Calculated properties

Ta2Fe3Ni4 [C2/m] was studied in vdW-DF-cx, where its magnetization M equals 0.7 μB/atom.
Cs2InCrCl6 [Fm-3m] (constrained to the Cs2InCrBr6 lattice) was studied in HSE06, where its magnetization M equals 0.3 μB/atom.
TiCoCu4 [F-43m] (constrained to the ZrCoCu4 lattice) was studied in MS1, where its magnetization M equals 0.2 μB/atom.
Lu2Fe2O3Se2 [I4/mmm] was studied in HSE06, where its magnetization M equals 0.9 μB/atom.
SrFeAl2 [Cmcm] was studied in HSE06 (remark: not the ground state), where its magnetization M equals 0.7 μB/atom.
Within r2SCAN, Co7Pt [Fm-3m] (+3% (001) biaxial strain) is found to have a magnetization M of 1.7 μB/atom.
Within PBEsol, VFe8 [I4/mmm] (remark: doubtful) is found to have a magnetization M of 1.8 μB/atom.
Within LDA, Fe3Co2 [P-3m1] is found to have a magnetization M of 2.2 μB/atom.
VSn3S7Se [P3m1] was studied in HSE06+D3(BJ), where its magnetization M equals 0.1 μB/atom.
TaMnIr2 [Pmmm] (+1.5% (001) biaxial strain) was studied in LDA (remark: not the ground state), where its magnetization M equals 0.0 μB/atom.
Fe10InSn [C2/m] was studied in PBEsol, where its magnetization M equals 1.8 μB/atom.
SrVS3 [Pm-3m] (on the lattice of SrSiS3) was studied in PBEsol, where its magnetization M equals 0.0 μB/atom.
Experimentally, unstrained VAu4 (I4/m) has a saturation moment per atom of 0.2 μB (0 K, approximate value, ordered alloy). VAu4 [C2/m] (+1% (100) biaxial strain) was studied in LDA, where its magnetization M equals 0.0 μB/atom.
Pb3HfTiMnO9 [P3m1] was studied in LDA, where its magnetization M equals 0.2 μB/atom.
Within PBEsol, Y2Mo2O7 [Fd-3m] (under 15 GPa pressure) is found to have a magnetization M of 0.4 μB/atom.
Within PBEsol, LiLa2RuO6 [C2/m] (-1.2% biaxial strain in the (001) plane) is found to have a magnetization M of 0.3 μB/atom.
Within HSE06, ReTe2Cl12 [P-1] ([001] axis strained uniaxially by -1.2%) is found to have a magnetization M of 0.2 μB/atom.
Ni2AgSn2 [I41/amd] was studied in PBE, where its magnetization M equals 0.0 μB/atom.
MnInAl2 [I4/mmm] was studied in HSE12s, where its magnetization M equals 1.0 μB/atom.
Within HSE06, Ca2FeBiO6 [C2/m] (remark: not the ground state) is found to have a magnetization M of 0.5 μB/atom.
Within HSE06, FeCoPd4Cu10 [C2/m] (constrained to the FeCoPd4Ni10 lattice) is found to have a magnetization M of 0.3 μB/atom.
Within HSE06, Re3FePdNi3 [P4mm] (constrained to the Co3FePdNi3 lattice) is found to have a magnetization M of 0.5 μB/atom.
Within r2SCAN, Fe3Ir2PdNi6 [Pmm2] (+2.4% (001) biaxial strain) is found to have a magnetization M of 1.3 μB/atom.
Within PBEsol, Co3Al2Si [P4/mmm] (spins alternating (110) planes) is found to have a magnetization M of 0.0 μB/atom.
MoReS3Se [P3m1] (under 2 GPa pressure) was studied in LDA, where its magnetization M equals 0.0 μB/atom.
Within PBEsol+SOC, VFeAu4 [Cmmm] (remark: doubtful) is found to have a magnetization M of 0.0 μB/atom.
Within PBEsol, Fe5CoAl2 [Pbam] is found to have a magnetization M of 1.5 μB/atom.
VNi2Te6 [C2/m] (under 3 GPa pressure) was studied in HSE06+D3(BJ), where its magnetization M equals 0.2 μB/atom.
Within PBEsol, InNiF3 [Pm-3m] is found to have a magnetization M of 0.0 μB/atom.
Co5CuTi6 [Cmmm] was studied in r2SCAN, where its magnetization M equals 0.3 μB/atom.
W2VSe4Te2 [P3m1] was studied in HSE06+D3(BJ), where its magnetization M equals 0.1 μB/atom.
Co3Pd2 [P4/mmm] (constrained to the Co3Ni2 lattice) was studied in r2SCAN, where its magnetization M equals 1.2 μB/atom.